DFT results

Calculations on an In atom (neighbours O at 2.04, 2.06, 2.07, 2.21 and 2.23 Å; nearest metal In at 3.08 Å; 4.57 Å from the defect) at an O vacancy (charge +1; the missing O was bonded to 3 In; nearest metals In at 1.7 Å, In at 2.2 Å, In at 2.3 Å, In at 3.2 Å and In at 3.6 Å) in amorphous In-Ga-Zn oxide (In:Ga:Zn = 10:1:1) with HSE06 on r2SCAN geometries (remark: a learned potential made the glass; this form is never the stable one in HSE06) yield a local s spin magnetization inside the PAW sphere of 0.002 electrons, an on-site p spin magnetisation within the PAW radius of 0.002 electrons and an atomic d spin population ρ_d within the PAW radius of 0.001 electrons.

With HSE06 on r2SCAN geometries, we obtain for an In atom (neighbours O at 2.07, 2.14, 2.17 and 2.17 Å; nearest metal In at 3.02 Å; 2.03 Å from the defect) with the most spin in its sphere at an O vacancy (charge +1; the missing O was bonded to 3 In; nearest metals In at 2.0 Å, In at 2.2 Å, In at 2.3 Å, Ga at 3.3 Å and Ga at 3.7 Å) in InGaZnO4 (amorphous, low density, 4.75 g/cm³) (remark: a learned potential made the glass; this form is never the stable one in HSE06) a local s spin magnetization inside the PAW sphere of 0.100 electrons, an on-site p spin magnetisation within the PAW radius of 0.048 electrons and an atomic d spin population ρ_d within the PAW radius of 0.014 electrons.

Calculations on a Zn atom (neighbours O at 1.91, 1.98 and 2.05 Å; nearest metal Zn at 2.81 Å; 2.03 Å from the defect) with the most spin in its sphere at an O vacancy holding one H (charge 0; as H on metal; the missing O was bonded to 5 Zn; nearest metals Zn at 2.0 Å, Zn at 2.2 Å, Zn at 2.2 Å, Zn at 2.4 Å and Zn at 2.4 Å) in gallium zinc oxide (amorphous, 1 Ga per 5 Zn) with LAK on r2SCAN geometries (remark: a learned potential made the glass; it may ionize in a larger cell; this form is never the stable one in HSE06) yield a local s spin magnetization inside the PAW sphere of 0.077 electrons, an on-site p spin magnetisation within the PAW radius of 0.060 electrons and an atomic d spin population ρ_d within the PAW radius of 0.004 electrons.

Calculations on a Zn atom (neighbours O at 1.92, 1.96, 1.97 and 1.99 Å; H at 1.77 Å; nearest metal Ga at 2.91 Å; 1.77 Å from the defect) at an O vacancy holding two H (charge +1; as two H on metals; the missing O was bonded to 2 Ga and 2 Zn; nearest metals Ga at 2.2 Å, Zn at 2.4 Å, Ga at 2.4 Å, Zn at 2.6 Å and Ga at 3.6 Å) in amorphous Ga-Zn oxide (Ga:Zn = 2:1) with LAK on r2SCAN geometries (remark: a learned potential made the glass; this form is never the stable one in HSE06) yield a local s spin magnetization inside the PAW sphere of -0.009 electrons, an on-site p spin magnetisation within the PAW radius of -0.001 electrons and an atomic d spin population ρ_d within the PAW radius of 0.077 electrons.

With LAK on r2SCAN geometries, we obtain for an In atom (neighbours O at 2.07, 2.14, 2.14, 2.21 and 2.31 Å; nearest metal Ga at 2.96 Å; 5.26 Å from the defect) at an O vacancy (charge +1; the missing O was bonded to 1 In, 2 Ga and 1 Zn; nearest metals Ga at 1.8 Å, In at 1.9 Å, Ga at 2.1 Å, Zn at 2.5 Å and Zn at 3.5 Å) in a-In–Ga–Zn–O with cation ratio In:Ga:Zn = 1:2:1 (remark: a learned potential made the glass; this form is never the stable one in HSE06) a local s spin magnetization inside the PAW sphere of 0.004 electrons, an on-site p spin magnetisation within the PAW radius of 0.002 electrons and an atomic d spin population ρ_d within the PAW radius of 0.001 electrons.

With r²SCAN, we obtain for a Ga atom (neighbours O at 1.89, 1.91, 1.93, 1.93 and 2.01 Å; nearest metal Ga at 2.87 Å; 3.29 Å from the defect) at an O vacancy holding one H (charge 0; as H on metal; the missing O was bonded to 3 Ga; nearest metals Ga at 1.8 Å, Ga at 1.9 Å, Ga at 2.2 Å, Ga at 3.3 Å and In at 3.9 Å) in indium gallium oxide (amorphous, 1 In per 5 Ga) (remark: a learned potential made the glass; the structure isn't a minimum in HSE06; this form is never the stable one in HSE06) a local s spin magnetization inside the PAW sphere of 0.007 electrons, an on-site p spin magnetisation within the PAW radius of 0.006 electrons and an atomic d spin population ρ_d within the PAW radius of 0.001 electrons.

With r²SCAN, we obtain for an O atom (neighbours Zn at 1.98 Å (which has 4 O), Zn at 1.99 Å (5 O), Zn at 2.04 Å (4 O), In at 2.20 Å (5 O); 2.46 Å from the defect) at interstitial H (charge 0; as H on metal; nearest metals Zn at 1.7 Å, In at 2.5 Å, Zn at 3.1 Å, In at 3.1 Å and In at 3.3 Å) in a-In–Ga–Zn–O with cation ratio In:Ga:Zn = 5:1:6 (remark: a learned potential made the glass; the structure isn't a minimum in HSE06; this form is never the stable one in HSE06) a local s spin magnetization inside the PAW sphere of 0.005 electrons and an on-site p spin magnetisation within the PAW radius of 0.109 electrons.

With r²SCAN, we obtain for an O atom (neighbours Ga at 1.90 Å (which has 3 O), Ga at 1.90 Å (4 O), In at 2.18 Å (5 O), In at 2.53 Å (6 O); 3.23 Å from the defect) at an O vacancy holding one H (charge 0; as H on metal; the missing O was bonded to 1 Ga and 3 Zn; nearest metals Zn at 1.7 Å, Ga at 1.8 Å, Zn at 2.0 Å, In at 3.2 Å and Ga at 3.5 Å) in a-In–Ga–Zn–O with cation ratio In:Ga:Zn = 3:2:1 (remark: a learned potential made the glass; this form is never the stable one in HSE06) a local s spin magnetization inside the PAW sphere of 0.004 electrons and an on-site p spin magnetisation within the PAW radius of 0.062 electrons.

Calculations on an O atom (neighbours Ga at 1.86 Å (which has 5 O), Ga at 1.93 Å (5 O), In at 2.16 Å (4 O); 3.34 Å from the defect) at an O vacancy (charge +1; the missing O was bonded to 2 In and 1 Ga; nearest metals In at 1.9 Å, Ga at 2.2 Å, In at 2.2 Å, Zn at 3.8 Å and In at 3.9 Å) in a-In–Ga–Zn–O with cation ratio In:Ga:Zn = 2:1:1 with HSE06 on r2SCAN geometries (remark: a learned potential made the glass; this form is never the stable one in HSE06) yield a local s spin magnetization inside the PAW sphere of 0.003 electrons and an on-site p spin magnetisation within the PAW radius of 0.046 electrons.

Calculations on a Zn atom (neighbours O at 1.90, 1.93 and 1.98 Å; nearest metal Ga at 3.08 Å; 2.06 Å from the defect) at an O vacancy (charge +1; the missing O was bonded to 1 Ga and 3 Zn; nearest metals Ga at 1.6 Å, Zn at 2.0 Å, Zn at 2.1 Å, Zn at 2.3 Å and Zn at 3.3 Å) in a-In–Ga–Zn–O with cation ratio In:Ga:Zn = 1:1:2 with LAK on r2SCAN geometries (remark: a learned potential made the glass; this form is never the stable one in HSE06) yield a local s spin magnetization inside the PAW sphere of 0.004 electrons, an on-site p spin magnetisation within the PAW radius of 0.015 electrons and an atomic d spin population ρ_d within the PAW radius of 0.012 electrons.

Calculations on an O atom (neighbours Ga at 1.86 Å (which has 4 O), Ga at 1.93 Å (4 O), Zn at 2.11 Å (4 O); 2.71 Å from the defect) at an O vacancy (charge +1; the missing O was bonded to 3 Ga; nearest metals Ga at 1.9 Å, Ga at 2.1 Å, Ga at 2.2 Å, Zn at 2.9 Å and Ga at 3.0 Å) in gallium zinc oxide (amorphous, 5 Ga per 1 Zn) with HSE06 on r2SCAN geometries (remark: a learned potential made the glass; it may ionize in a larger cell; this form is never the stable one in HSE06) yield a local s spin magnetization inside the PAW sphere of 0.016 electrons and an on-site p spin magnetisation within the PAW radius of 0.043 electrons.

With r²SCAN, we obtain for an O atom (neighbours Ga at 1.90 Å (which has 4 O), Ga at 1.92 Å (4 O), Ga at 2.12 Å (4 O), Zn at 2.38 Å (5 O); 1.84 Å from the defect) at an O vacancy (charge +1; the missing O was bonded to 1 Ga and 2 Zn; nearest metals Ga at 1.6 Å, Zn at 1.6 Å, Zn at 2.5 Å, Ga at 3.3 Å and Ga at 3.3 Å) in amorphous Ga-Zn oxide (Ga:Zn = 1:1) (remark: a learned potential made the glass; this form is never the stable one in HSE06) a local s spin magnetization inside the PAW sphere of 0.011 electrons and an on-site p spin magnetisation within the PAW radius of 0.077 electrons.

With LAK on r2SCAN geometries, we obtain for an O atom (neighbours Ga at 1.84 Å (which has 4 O), In at 2.05 Å (3 O), In at 2.19 Å (5 O); 1.9 Å from the defect) at an O vacancy holding one H (charge 0; as H on metal; the missing O was bonded to 3 In and 1 Ga; nearest metals In at 1.6 Å, Ga at 2.2 Å, In at 2.3 Å, In at 3.3 Å and Ga at 3.6 Å) in indium gallium oxide (amorphous, 1 In per 1 Ga) (remark: a learned potential made the glass; this form is never the stable one in HSE06) a local s spin magnetization inside the PAW sphere of 0.004 electrons and an on-site p spin magnetisation within the PAW radius of 0.075 electrons.

With LAK on r2SCAN geometries, we obtain for an O atom (neighbours Ga at 1.85 Å (which has 4 O), Ga at 1.86 Å (5 O), Ga at 2.11 Å (6 O); 2.23 Å from the defect) at an O vacancy (charge +1; the missing O was bonded to 4 Ga; nearest metals Ga at 1.7 Å, Ga at 2.1 Å, Ga at 2.2 Å, Ga at 2.3 Å and Ga at 3.3 Å) in Ga2O3 in the amorphous phase (remark: a learned potential made the glass; this form is never the stable one in HSE06) a local s spin magnetization inside the PAW sphere of 0.008 electrons and an on-site p spin magnetisation within the PAW radius of 0.060 electrons.

With HSE06 on r2SCAN geometries, we obtain for an In atom (neighbours O at 2.10, 2.11, 2.12, 2.18 and 2.29 Å; nearest metal Ga at 3.22 Å; 3.1 Å from the defect) at an O vacancy (charge +1; the missing O was bonded to 1 In and 2 Ga; nearest metals In at 2.1 Å, Ga at 2.3 Å, Ga at 2.4 Å, In at 3.1 Å and Ga at 3.5 Å) in indium gallium oxide (amorphous, 1 In per 2 Ga) (remark: a learned potential made the glass; this form is never the stable one in HSE06) a local s spin magnetization inside the PAW sphere of 0.005 electrons, an on-site p spin magnetisation within the PAW radius of 0.001 electrons and an atomic d spin population ρ_d within the PAW radius of 0.001 electrons.

With LAK on r2SCAN geometries, we obtain for an O atom (neighbours Ga at 1.85 Å (which has 3 O), Ga at 1.85 Å (4 O), Ga at 1.92 Å (5 O); 2.95 Å from the defect) at an O vacancy (charge +1; the missing O was bonded to 1 In and 2 Ga; nearest metals Ga at 1.7 Å, Ga at 2.2 Å, In at 2.5 Å, Ga at 3.1 Å and Ga at 3.4 Å) in a-In–Ga–Zn–O with cation ratio In:Ga:Zn = 1:4:1 (remark: a learned potential made the glass; this form is never the stable one in HSE06) a local s spin magnetization inside the PAW sphere of 0.008 electrons and an on-site p spin magnetisation within the PAW radius of 0.061 electrons.

With r²SCAN, we obtain for a Zn atom (neighbours O at 1.94, 1.97, 1.97 and 2.03 Å; nearest metal Zn at 2.74 Å; 4.12 Å from the defect) at an O vacancy (charge +1; the missing O was bonded to 1 In and 2 Ga; nearest metals Ga at 1.8 Å, In at 2.3 Å, Ga at 2.6 Å, Ga at 3.4 Å and Ga at 3.8 Å) in a-In–Ga–Zn–O with cation ratio In:Ga:Zn = 2:3:1 (remark: a learned potential made the glass; this form is never the stable one in HSE06) a local s spin magnetization inside the PAW sphere of 0.007 electrons, an on-site p spin magnetisation within the PAW radius of 0.005 electrons and an atomic d spin population ρ_d within the PAW radius of 0.000 electrons.

With LAK on r2SCAN geometries, we obtain for an O atom (neighbours Ga at 1.89 Å (which has 4 O), Zn at 1.96 Å (4 O), Zn at 2.00 Å (4 O), Zn at 2.14 Å (4 O); 2.67 Å from the defect) at an O vacancy (charge +1; the missing O was bonded to 4 Zn; nearest metals Zn at 1.9 Å, Zn at 2.0 Å, Zn at 2.3 Å, Zn at 2.5 Å and Zn at 2.6 Å) in amorphous In-Ga-Zn oxide (In:Ga:Zn = 1:3:6) (remark: a learned potential made the glass; it may ionize in a larger cell; this form is never the stable one in HSE06) a local s spin magnetization inside the PAW sphere of 0.006 electrons and an on-site p spin magnetisation within the PAW radius of 0.030 electrons.

Calculations on an In atom (neighbours O at 2.01, 2.19, 2.19, 2.20 and 2.47 Å; H at 1.95 Å; nearest metal Zn at 2.96 Å; 1.95 Å from the defect) at an O vacancy holding two H (charge +1; as two H on metals; the missing O was bonded to 4 In and 1 Zn; nearest metals Zn at 1.9 Å, In at 2.4 Å, In at 2.6 Å, In at 2.8 Å and In at 2.8 Å) in amorphous In-Zn oxide (In:Zn = 5:1) with HSE06 on r2SCAN geometries (remark: a learned potential made the glass; the structure isn't a minimum in HSE06; this form is never the stable one in HSE06) yield a local s spin magnetization inside the PAW sphere of 0.010 electrons, an on-site p spin magnetisation within the PAW radius of 0.013 electrons and an atomic d spin population ρ_d within the PAW radius of 0.016 electrons.

Calculations on an In atom (neighbours O at 2.12, 2.28, 2.28, 2.33 and 2.42 Å; nearest metal Ga at 2.97 Å; 2.02 Å from the defect) with the most spin in its sphere at an O vacancy (charge +1; the missing O was bonded to 4 In; nearest metals In at 2.0 Å, In at 2.2 Å, In at 2.3 Å, In at 3.0 Å and Ga at 3.2 Å) in amorphous In-Ga oxide (In:Ga = 3:1) with HSE06 on r2SCAN geometries (remark: a learned potential made the glass; it may ionize in a larger cell; this form is never the stable one in HSE06) yield a local s spin magnetization inside the PAW sphere of 0.206 electrons, an on-site p spin magnetisation within the PAW radius of 0.065 electrons and an atomic d spin population ρ_d within the PAW radius of 0.002 electrons.

Calculations on an O atom (neighbours Zn at 1.95 Å (which has 4 O), Zn at 1.99 Å (4 O), Zn at 2.00 Å (4 O), Zn at 2.02 Å (4 O); 2.69 Å from the defect) at interstitial H (charge 0; as H on metal; nearest metals Zn at 1.7 Å, Zn at 2.1 Å, Zn at 2.5 Å, Zn at 2.8 Å and Zn at 3.1 Å) in indium zinc oxide (amorphous, 1 In per 3 Zn) with LAK on r2SCAN geometries (remark: a learned potential made the glass; the structure isn't a minimum in HSE06; this form is never the stable one in HSE06) yield a local s spin magnetization inside the PAW sphere of 0.003 electrons and an on-site p spin magnetisation within the PAW radius of 0.079 electrons.

Calculations on an H atom (neighbours Zn at 1.62 Å (which has 3 O), Zn at 1.64 Å (3 O); nearest O at 2.60 and 2.81 Å) at an O vacancy holding one H (charge 0; as H on metal; the missing O was bonded to 3 Zn; nearest metals Zn at 1.6 Å, Zn at 1.7 Å, Zn at 2.8 Å, Zn at 3.1 Å and In at 3.2 Å) in indium zinc oxide (amorphous, 1 In per 2 Zn) with HSE06 on r2SCAN geometries (remark: a learned potential made the glass; this form is never the stable one in HSE06) yield a local s spin magnetization inside the PAW sphere of 0.002 electrons.

With HSE06 on r2SCAN geometries, we obtain for a Zn atom (neighbours O at 1.96, 1.96, 1.98 and 2.10 Å; H at 1.79 Å; nearest metal Zn at 2.96 Å; 1.79 Å from the defect) at interstitial H (charge 0; as H on metal; nearest metals Zn at 1.8 Å, Ga at 1.9 Å, Ga at 2.8 Å, Ga at 2.8 Å and Zn at 3.1 Å) in a-In–Ga–Zn–O with cation ratio In:Ga:Zn = 1:3:2 (remark: a learned potential made the glass; this form is never the stable one in HSE06) a local s spin magnetization inside the PAW sphere of -0.012 electrons, an on-site p spin magnetisation within the PAW radius of -0.001 electrons and an atomic d spin population ρ_d within the PAW radius of 0.056 electrons.

With r²SCAN, we obtain for an O atom (neighbours Zn at 1.99 Å (which has 4 O), Zn at 1.99 Å (4 O), In at 2.16 Å (5 O), In at 2.26 Å (6 O); 2.7 Å from the defect) at interstitial H (charge 0; as H on metal; nearest metals Zn at 1.7 Å, In at 2.0 Å, Zn at 3.1 Å, In at 3.2 Å and Ga at 3.3 Å) in amorphous In-Ga-Zn oxide (In:Ga:Zn = 2:1:2) (remark: a learned potential made the glass; the structure isn't a minimum in HSE06; this form is never the stable one in HSE06) a local s spin magnetization inside the PAW sphere of 0.003 electrons and an on-site p spin magnetisation within the PAW radius of 0.073 electrons.

Calculations on an O atom (neighbours Zn at 2.03 Å (which has 4 O), Zn at 2.06 Å (4 O), In at 2.24 Å (5 O), In at 2.26 Å (5 O); 2.94 Å from the defect) at an O vacancy (charge +1; the missing O was bonded to 4 In; nearest metals In at 2.0 Å, In at 2.0 Å, In at 2.3 Å, In at 3.6 Å and In at 3.7 Å) in a-In–Ga–Zn–O with cation ratio In:Ga:Zn = 5:1:3 with r²SCAN (remark: a learned potential made the glass; it may ionize in a larger cell; this form is never the stable one in HSE06) yield a local s spin magnetization inside the PAW sphere of 0.004 electrons and an on-site p spin magnetisation within the PAW radius of 0.035 electrons.

With HSE06 on r2SCAN geometries, we obtain for an In atom (neighbours O at 2.06, 2.08, 2.15, 2.21, 2.25 and 2.57 Å; nearest metal In at 3.11 Å; 5.37 Å from the defect) at an O vacancy (charge +1; the missing O was bonded to 3 In and 1 Ga; nearest metals In at 1.9 Å, In at 2.1 Å, Ga at 2.2 Å, In at 2.7 Å and Ga at 3.3 Å) in indium gallium oxide (amorphous, 2 In per 1 Ga) (remark: a learned potential made the glass; this form is never the stable one in HSE06) a local s spin magnetization inside the PAW sphere of 0.002 electrons, an on-site p spin magnetisation within the PAW radius of 0.001 electrons and an atomic d spin population ρ_d within the PAW radius of 0.001 electrons.

With LAK on r2SCAN geometries, we obtain for a Zn atom (neighbours O at 1.86, 1.96 and 2.13 Å; nearest metal Zn at 2.51 Å; 2.03 Å from the defect) with the most spin in its sphere at an O vacancy (charge +1; the missing O was bonded to 1 Ga and 3 Zn; nearest metals Zn at 2.0 Å, Zn at 2.1 Å, Zn at 2.3 Å, Zn at 3.0 Å and Ga at 3.0 Å) in gallium zinc oxide (amorphous, 1 Ga per 2 Zn) (remark: a learned potential made the glass; this form is never the stable one in HSE06) a local s spin magnetization inside the PAW sphere of 0.065 electrons, an on-site p spin magnetisation within the PAW radius of 0.066 electrons and an atomic d spin population ρ_d within the PAW radius of -0.002 electrons.